DFT results

Crystal	Symmetry	System	Theory	Remark	Result
La2ScAg(110) slab	P4mm	15.1 Å film	WC	doubtful: it includes the strain energy of another functional's geometry	γ_surf 1.03 J/m2
BaPbTa2O6	Cmmm	-	vdW-DF2	-	mean density of states in a window of roughly ±0.4 eV centred on EF 0.416 states/eV per atom
MnSb2S4	P-1	-	r2SCAN	not the ground state	highest spin magnetic moment among all atomic sites 4.453 μB
YMoO3(100) slab	Pnma	8.8 Å film	PBEsol	not the ground state; doubtful: the cells may be in different spin or electronic states, so their differences needn't come from the stated change	workfunction 3.66 eV
Zr5TaGe4	P4/m	Si substituting for Ge, 1 in 12	r2SCAN	-	mean density of states in a window of roughly ±0.4 eV centred on EF 0.596 states/eV per atom
LuMoO4Cl(001) slab	P-1	13.0 Å film	mTASK	-	IP 8.60 eV
Rb3NbSeSTe2	Cm	-	HSE06	-	mass per unit volume 3.672 g/cc; mean distance to the closest neighbouring atom 2.775 Å; cell parameter a 8.889 Å; lattice constant b 12.91 Å; lattice constant c 7.174 Å; β (conventional cell) 128.2 °
BiSbS3	C2/m	free-standing 2D crystal, 2 layers	r2SCAN+D3(BJ)	-	E_vac − E_CBM 4.78 eV
MgCoZn12	C2/m	Co_Zn[0] center (site 2 of 4), 28-atom cell	OFR2	-	mean density of states in a window of roughly ±0.4 eV centred on EF 0.341 states/eV per atom
α-lithium azide(010) slab	-	8.2 Å film	TASK	-	IP 6.08 eV
U4ReOsAl6	P-3m1	(10-10) surface, 9.0 Å film	PBEsol	-	γ_surf 1.53 J/m2
MgY2Sc(110) slab	P4mm	7.4 Å film	HSE06	-	mean density of states in a window of roughly ±0.2 eV centred on EF 1.339 states/eV per atom
In3SbS6	P21/m	-	PBEsol	-	atomic volume 22.8 Å³/atom
VW2B2	P4/mbm	Hf substituting for V, 1 in 6	MACE-MPA-0 (machine-learned potential)	-	energy of substitution 0.97 eV
B2 NiMn	Pm-3m	-	LDA	-	mean density of states in a window of roughly ±0.4 eV centred on EF 0.914 states/eV per atom; DOS spin polarization near EF -34.07 %; highest spin magnetic moment among all atomic sites 3.372 μB
CaSb(10-10) slab	P6_3/mmc	16.4 Å film	PBEsol+D3(BJ)	doubtful: it includes the strain energy of another functional's geometry	γ_surf 0.81 J/m2
RuZn4(110) slab	I4/m	17.7 Å film	HSE06	-	workfunction 3.39 eV
chalcopyrite MgSnAs2	-	-	PET-OMAD-S (machine-learned potential)	-	B0 49 GPa
Ge2SbSe3	P-1	Sb_i[0] center, 36-atom cell	r2SCAN+rVV10	-	displacement d_max of the most displaced host atom 0.240 Å
ScZr2Zn6	P6/mmm	-	HSE06	-	calculated E_gap 0.00 eV
Ga2PAs	P1	Al_Ga center (site 3 of 4), under +2% of biaxial strain in the (010) plane ({110} on the underlying cubic axes), 1 in 16	LDA	doubtful: it includes the strain energy of another functional's geometry	energy of substitution -0.37 eV
zinc perrhenate (ZnRe2O8)	P-3m1	-	HSE03	-	calculated E_gap 5.05 eV
CaYPt4Sn2(11-20) slab	P-6m2	6.8 Å film	r2SCAN+SOC	doubtful	mean density of states in a window of roughly ±0.2 eV centred on EF 0.471 states/eV per atom
HfTeSe4	P2/m	-	LAK	doubtful: it includes the strain energy of another functional's geometry	enthalpy of formation -0.67 eV per atom